r2SCAN meta-GGA predicts that BaSc2OF6 (space group No. 127) has a net magnetic moment of 0.00 μB per atom.
r²SCAN+U predicts that manganese tungsten oxide (Mn6WO12) (space group No. 148) has a net magnetic moment of 1.26 μB per atom.
DFT (PBE) gives Nb3Mo3Rh2 intermetallic (space group No. 155) a net magnetic moment of 0.00 μB per atom.
r2SCAN meta-GGA predicts that Li4TiO4 (space group P-421c) has a net magnetic moment of 0.00 μB per atom.
r²SCAN+D4 predicts that S3O4F6 (space group C2) has a net magnetic moment of 0.00 μB per atom.
r²SCAN+rVV10 predicts that Lu4O5Se (space group No. 164) has a net magnetic moment of 0.00 μB per atom.
r2SCAN meta-GGA gives TiCoAuAl (space group F-43m) a net magnetic moment of 0.00 μB per atom.
r2SCAN meta-GGA predicts that hafnium palladium phosphide (HfPdP) (space group No. 62) has a net magnetic moment of 0.00 μB per atom.
r²SCAN+rVV10 predicts that Hf2TaTc intermetallic (space group No. 99) has a net magnetic moment of 0.00 μB per atom.
r2SCAN meta-GGA gives calcium iron nitride (CaFeN2) (space group No. 122) a net magnetic moment of 0.00 μB per atom.
HSEsol predicts that TlAgTe (space group Pnma) has a net magnetic moment of 0.00 μB per atom.
r²SCAN+rVV10 predicts that TiOSe (space group No. 129) has a net magnetic moment of 0.00 μB per atom.
DFT (PBE) gives Ho3Au3Bi4 intermetallic (space group No. 220) (remark: 4f moments left out) a net magnetic moment of 0.00 μB per atom.
r²SCAN+rVV10 gives RbLi4Br5 (space group I-4) a net magnetic moment of 0.00 μB per atom.
DFT (PBE) predicts that ruthenium boride (Ru7B3) (space group No. 186) has a net magnetic moment of 0.00 μB per atom.
r2SCAN meta-GGA predicts that lanthanum indium gallium hydride (LaInGaH) (space group No. 187) has a net magnetic moment of 0.00 μB per atom.
HSEsol gives silver indium bromide (AgInBr2) (space group No. 63) a net magnetic moment of 0.00 μB per atom.
r2SCAN meta-GGA predicts that perovskite SrVO3 has a net magnetic moment of 0.20 μB per atom.
r²SCAN+rVV10 predicts that sodium zinc selenide (Na6ZnSe4) (space group No. 186) has a net magnetic moment of 0.00 μB per atom.
optB86b-vdW gives Cu2Br3Cl (space group No. 1) a net magnetic moment of 0.00 μB per atom.
r2SCAN meta-GGA predicts that Gd4AuO4N (space group P-3m1) has a net magnetic moment of 0.00 μB per atom.
r²SCAN+rVV10 predicts that FeCoPt2 intermetallic (space group No. 119) has a net magnetic moment of 1.46 μB per atom.
DFT (PBE) predicts that lithium gallium germanide (LiGaGe) (space group No. 186) has a net magnetic moment of 0.00 μB per atom.
r²SCAN+U+rVV10 predicts that sodium silver manganese chloride (NaAgMnCl4) (space group No. 10) (remark: the magnetic order is undecided) has a net magnetic moment of 0.00 μB per atom.
r2SCAN meta-GGA predicts that Hf2NbCo4RhB2 (space group No. 127) has a net magnetic moment of 0.38 μB per atom.
DFT (PBE) gives rubidium hafnium sulfide (Rb2HfS3) (space group No. 36) a net magnetic moment of 0.00 μB per atom.
r²SCAN+rVV10 gives lithium lead fluoride (LiPbF3) (space group No. 63) a net magnetic moment of 0.00 μB per atom.
r²SCAN+rVV10 gives potassium lithium zinc selenide (KLiZnSe2) (space group No. 119) a net magnetic moment of 0.00 μB per atom.
r²SCAN+rVV10 predicts that cesium hafnium fluoride (Cs2HfF6) (space group No. 164) has a net magnetic moment of 0.00 μB per atom.
r2SCAN meta-GGA gives lanthanum tin silicide (La3Sn2Si) (space group No. 12) a net magnetic moment of 0.00 μB per atom.
r²SCAN+rVV10 gives Cu2Cd3Se4 (space group P-42m) a net magnetic moment of 0.00 μB per atom.
r²SCAN+U predicts that WO(PO4) (space group No. 33) has a net magnetic moment of 0.14 μB per atom.